The reaction O-H* + Ru(chd)(CO)3 → O-Ru(CO)3(chd·H)* (Ru(chd)(CO)3 = tricarbonyl(1,3-cyclohexadiene)ruthenium) at a full inhibitor layer of (dimethylamino)trimethylsilane (bound by SiMe3(NMe2) + H* → SiC3H9* + C2H7N; 0.7 per nm²) on methylated a-SiO2 representing SiOCH, with surface densities of 2.8 nm⁻² for Si-CH3 and 1.4 nm⁻² for OH (1.45 nm² cell, gas at 10 Pa) was studied in transition-state theory on HSE06-D3(BJ)//r2SCAN+rVV10 (remark: not checked against measurements; from a constrained structure, not a true saddle; one patch of a glass that a learned potential made; the slab may have a lower form; with estimated vibrations), where its log10 of the first-order rate constant for reaction of the adsorbed species, in s⁻¹, at 250 °C equals -28.2.
The reaction O-H* + Hf(NMe2)4 → O-Hf(NMe2)3* + HNMe2 (Hf(NMe2)4 = tetrakis(dimethylamido)hafnium) at a full inhibitor layer of hexanethiol (bound by HexSH + OH* → C6H13S* + H2O; 4.2 per nm²) on OH-terminated amorphous HfO2 (6.7 OH nm⁻²) (1.19 nm² cell, gas at 10 Pa) was studied in transition-state theory on ωB97M-V//r2SCAN+rVV10 (remark: not checked against measurements; a higher saddle may lie on the way; from a constrained structure, not a true saddle; one patch of a glass that a learned potential made; the top may be a constrained point on the way into the layer; with estimated vibrations), where its log10 of the first-order rate constant for reaction of the adsorbed species, in s⁻¹, at 250 °C equals -16.5.
The reaction O-[C3H9Si]* + MoO2Cl2 → O-MoOCl2(O[C3H9Si])* at a full inhibitor layer of (dimethylamino)trimethylsilane (bound by SiMe3(NMe2) + H* → SiC3H9* + C2H7N; 2.7 per nm²), less one molecule per cell, on OH-terminated amorphous Al2O3 (7.2 OH nm⁻²) (1.11 nm² cell, gas at 10 Pa) was studied in transition-state theory on ωB97M-V//r2SCAN+rVV10 (remark: not checked against measurements; from a constrained structure, not a true saddle; one patch of a glass that a learned potential made; the slab has a lower form; with estimated vibrations), where its log10 of the first-order rate constant for reaction of the adsorbed species, in s⁻¹, at 400 °C equals 0.4.
Within transition-state theory on optB88-vdW//r2SCAN+rVV10, the reaction Ru(tmm)(CO)3 → Ru(tmm)(CO)3* (between the inhibitors; Ru(tmm)(CO)3 = tricarbonyl(trimethylenemethane)ruthenium) at a full inhibitor layer of acetylacetone (enol) (bound by Hacac → C5H7O2* + ½ H2; 2.5 per nm²), less one molecule per cell, on bare ruthenium(0001) (1.57 nm² cell, gas at 10 Pa) (remark: not checked against measurements; from a constrained structure, not a true saddle; the top may be a constrained point on the way into the layer; with estimated vibrations) is found to have a log10 of the first-order rate constant for reaction of the adsorbed species, in s⁻¹, at 250 °C of 10.1.
Within transition-state theory on ωB97M-V//r2SCAN+rVV10, the reaction [C5H7O2]* + HfCpCl3 → Cl* + [C5H7O2]Hf(C5H5)Cl2 (HfCpCl3 = trichloro(cyclopentadienyl)hafnium) at a full inhibitor layer of acetylacetone (enol) (bound by Hacac + NH2* → C5H7O2* + NH3; 3.4 per nm²), less one molecule per cell, on amorphous Si3N4 with 4.3 NH2 and 4.3 NH per nm² (1.16 nm² cell, gas at 10 Pa) (remark: not checked against measurements; its edge-sharing tetrahedra may be unusually reactive; one patch of a glass that a learned potential made; the slab has a lower form; with estimated vibrations) is found to have a log10 of the first-order rate constant for reaction of the adsorbed species, in s⁻¹, at 250 °C of -8.7.